{"compound": "AlGaAg2Sc4", "space_group": "R-3m", "method": "DFT-r2SCAN", "volume-normalised absorption cross-section of a small spherical particle in water over 400–700 nm [μm²/μm³]": 19, "volume-normalised absorption cross-section of a small spherical particle in water over 700–1350 nm [μm²/μm³]": 7.1}
{"compound": "Ca3Pt4Si4", "space_group": "Immm", "method": "DFT-r2SCAN", "volume-normalised absorption cross-section of a small spherical particle in water over 400–700 nm [μm²/μm³]": 27, "volume-normalised absorption cross-section of a small spherical particle in water over 700–1350 nm [μm²/μm³]": 8.1}